Task: estimate the r2SCAN + harmonic transition-state theory result for a Si dangling bond (backed by two C and one O) near the interface of SiO2 on 3C-SiC(001) (0.8 Å into the 3C-SiC from interface 1, total charge +1, reaction: Si-H + H in a bond of the channel → bare Si + H2) (remark: one path at one site in one model; the bonds that change differ from those named; more than one step, with one saddle converged; only H's modes are counted; no tunnelling; the same calculation in HSE06 missed its lab check).
Answer: ratio of forward rate constants for H and D, k_f(H)/k_f(D), at 125 °C 3.2, ratio of forward rate constants for H and D, k_f(H)/k_f(D), at 400 °C 2.2, reverse H/D kinetic isotope effect at 125 °C 1.6 and reverse H/D kinetic isotope effect at 400 °C 1.8